rhombohedral AgCr₆Se₈ [R3̄] | HSE03+SOC | N(E) within ~0.4 eV of E_F 0.380 states/eV per atom
BeCu2SiTeSe3 [Pm] | DFT-PBEsol | N(E) within ~0.4 eV of E_F 0.290 states/eV per atom | relative energy vs. the P1 ordering with 67% heteroatomic pairs 102.4 meV atom⁻¹
monoclinic Se₄TaV [P2/c] | DFT-PBEsol (remark: doubtful: the cells may be in different spin or electronic states, so their differences needn't come from the stated change) | N(E) within ~0.4 eV of E_F 0.623 states/eV per atom
trigonal Hf₃Se₃Te₅Zr [P3m1] | vdW-DF-cx | N(E) within ~0.4 eV of E_F 0.244 states/eV per atom